Computed values

We ran r²SCAN on Th4N2As2SO (C222) and found that its directional harmonic mean hole mass ⟨1/mh*⟩⁻¹ is 0.331 m₀ and its median photon energy hν for optical transitions is 3.607 eV.
We ran LDA on NaPb2F5 (I4/mmm) and found that its directional harmonic mean hole mass ⟨1/mh*⟩⁻¹ is 1.795 m₀.
When MgZnO2 (Cm) (+0.8% biaxial strain in the (001) plane) is calculated with PBEsol (remark: doubtful), the directional harmonic mean hole mass ⟨1/mh*⟩⁻¹ is 0.885 m₀.
We ran r²SCAN+rVV10 on SnGe3Se3Te (Pm) (+1.2% biaxial strain in the (001) plane) and found that its directional harmonic mean hole mass ⟨1/mh*⟩⁻¹ is 0.440 m₀, its total energy per atom referenced to zero strain is 1.598 meV atom⁻¹ and its average in-plane stress (tensile positive) is 0.888 GPa.